Simulation summary

Co4Cu (#139) | PBEsol+SOC | density of states within about 0.4 eV of the Fermi energy 1.150 states/eV per atom | maximum local spin moment 1.609 Bohr magnetons | highest atom-resolved orbital moment m_L in absolute value 0.077 Bohr magnetons
Pt3Pd13 (#38), neutral V_Pd (site 1 of 7), periodic cell with 32 atoms | PBEsol | density of states within about 0.4 eV of the Fermi energy 1.635 states/eV per atom
Ti6VSb2 (#189) | optB86b-vdW | density of states within about 0.4 eV of the Fermi energy 1.066 states/eV per atom
Ti2Ag (#139), Al_Ti, site fraction 1/18 | HSEsol | density of states within about 0.4 eV of the Fermi energy 0.412 states/eV per atom
SrCoO2Br (#63) | PBEsol | density of states within about 0.4 eV of the Fermi energy 0.475 states/eV per atom | degree of spin polarisation around E_F -97.70 % | maximum local spin moment 1.559 Bohr magnetons
W2Ir9Pt (P4/mmm), neutral W-on-Ir antisite (site 3 of 4), 48-atom cell | HSE06 | density of states within about 0.4 eV of the Fermi energy 0.466 states/eV per atom
La2Y4Sn3O2 (I4/mmm) | vdW-DF2 | density of states within about 0.4 eV of the Fermi energy 0.566 states/eV per atom
IrNi3Si4 (R3), Mn substituting for Ni, 1 in 12 | r2SCAN+rVV10 | density of states within about 0.4 eV of the Fermi energy 0.291 states/eV per atom
double perovskite Ba2CaReO6 (#225), Rb_Ba, site fraction 1/8 | vdW-DF-cx | density of states within about 0.4 eV of the Fermi energy 0.398 states/eV per atom
FeCo2PdN (P2/m) | r²SCAN | density of states within about 0.4 eV of the Fermi energy 0.579 states/eV per atom | degree of spin polarisation around E_F -72.69 % | maximum local spin moment 2.961 Bohr magnetons
La2InGa (#123), Zn_Ga, site fraction 1/8 | LDA | density of states within about 0.4 eV of the Fermi energy 0.721 states/eV per atom
MgCo3O6 (#12) | BEEF-vdW | density of states within about 0.4 eV of the Fermi energy 0.723 states/eV per atom | degree of spin polarisation around E_F -38.90 % | maximum local spin moment 0.274 Bohr magnetons